formula & space group & case & theory & result \\
\hline
L1₂-ordered Pt3Ag & - & Zr dopant on a Pt site (Zr_{Pt}), 1 in 24 & HSEsol & electronic DOS in a window of about ±0.4 eV centered on the Fermi energy 0.570 states/eV per atom \\
PbCd5Se6 & #146 & neutral native Se interstitial (Se_{i}), 24-atom cell & DFT-LDA & calculated largest spacing between adjacent energy levels near the Fermi level 0.326 eV; calculated occupied-unoccupied gap 0.326 eV \\